{"compound": "NiAl2", "space_group": "Fm-3m", "system": "(211) surface, no spin", "method": "DFT-r2SCAN", "E_surf [J/m^2]": 1.48}
{"compound": "Mn7Pt9", "space_group": "I4/mmm", "system": "(111) surface", "method": "DFT-r2SCAN", "E_surf [J/m^2]": 1.79}
{"compound": "orthorhombic perovskite yttrium orthoscandate", "method": "DFT-HSE06", "highest principal lattice thermal conductivity at 300 K from the Peierls–Boltzmann equation with the HSE06 hybrid functional [W m⁻¹ K⁻¹]": 3.52}
{"compound": "tetragonal tristrontium aluminate", "space_group": "No. 139", "method": "r2SCAN+rVV10", "modulus of rigidity [GPa]": 78, "E [GPa]": 196}
{"compound": "tetragonal Ni4P3O12", "space_group": "No. 122", "system": "temperature: 300, grain: 20", "method": "Boltzmann equation in PET-OMat, on a structure that the potential relaxed and DFT didn't", "mean ratio of phonon linewidth to phonon frequency at 300 K from the Boltzmann equation with MLIP force constants [%]": 1.85, "wave-like tunneling fraction of κ_L at 300 K from the Boltzmann transport equation with a machine learning potential [%]": 12.66, "4-phonon scattering normalised by total scattering for heat-transporting modes at 300 K (phonon Boltzmann equation, MLFF) [%]": 3.3, "phonon MFP at 50% of cumulative κ_L at 300 K from the Boltzmann transport equation with an MLIP [nm]": 24.7}
{"compound": "orthorhombic Pd2Lu7Te2", "space_group": "No. 44", "method": "r2SCAN+rVV10", "bulk elastic modulus [GPa]": 73}
{"compound": "trigonal La2PoI2", "space_group": "No. 164", "method": "rev-vdW-DF2", "volume per atom [Å3/atom]": 39.4}
{"compound": "antiperovskite InLa3O", "space_group": "No. 221", "method": "linear response in r2SCAN", "EPC constant λ (r2SCAN, SOC-corrected where applicable)": 0.32}